DFT results

| crystal | space group | case | method | remark | result |
|---|---|---|---|---|---|
| MgZnHg4Se6 | #8 | - | r²SCAN | doubtful: the gap is so narrow that the bands may be inverted | hole mass (harmonic mean over directions) 0.077 m_e |
| YZnPS | #166 | 2D sheet, 2-layer stack | r2SCAN+D3(BJ) | - | hole mass (harmonic mean over directions) 0.233 m_e |
| BeIn2SiN4 | #121 | - | AM05 | - | hole mass (harmonic mean over directions) 0.410 m_e |
| Li2HPS4 | P1 | - | SG4 | - | hole mass (harmonic mean over directions) 1.507 m_e; highest zone-centre vibration of the computed cell 2351 cm⁻¹ |